Simulation summary

sodium yttrium oxide (NaYO2) [#160] was studied in HSE06, where its theoretical smallest direct gap equals 5.631 eV.
GeSbTe3 [#11] was studied in rVV10, where its lowest optical-branch frequency at the BZ center (negative for an imaginary mode) equals 33.08 1/cm.